{"formula": "In5Sc3N8", "sg": "P-42m", "xc": "PBEsol", "mean electron effective mass [electron masses]": 0.25}
{"formula": "SbSCl", "sg": "Pnma", "xc": "r2SCAN+D3(BJ)", "mean electron effective mass [electron masses]": 0.66}
{"formula": "Sr2HfSnO6", "sg": "P4/mmm", "case": "at 5 GPa", "xc": "r²SCAN", "mean electron effective mass [electron masses]": 0.34}
{"formula": "cubic LiNbO3", "xc": "PBE", "remark": "doubtful", "mean electron effective mass [electron masses]": 0.40}
{"formula": "MnI2", "case": "2D sheet", "xc": "WC", "mean electron effective mass [electron masses]": 0.95}
{"formula": "ordered In0.5Ga0.5S0.25Se0.75", "sg": "P3m1", "xc": "PBEsol", "mean electron effective mass [electron masses]": 0.09}
{"formula": "GeSi3O8", "sg": "C2/m", "xc": "r²SCAN", "mean electron effective mass [electron masses]": 0.47}
{"formula": "ScLuAl2O6", "sg": "P21/c", "xc": "r²SCAN", "mean electron effective mass [electron masses]": 0.55}